At the PBEsol on HSE06 geometries level, the vacancy–silicon complex (V_{N}–Si_{Al}) in aluminum nitride (AlN) (charge -1, spin 1/2, about Cs symmetry, nucleus: N with 4 Al at 1.86 to 1.93 Å, 3.52 Å from the atom with the most spin, mean of 2 alike) shows an a_iso(¹⁴N) of 24.9 MHz, a dipolar hyperfine coupling T of ¹⁴N (A∥ = A_iso + 2T) of 2.25 MHz, a quadrupolar coupling constant CQ for nitrogen-14 of -0.23 MHz and a Voronoi atomic spin population ρ of 0.055 electrons.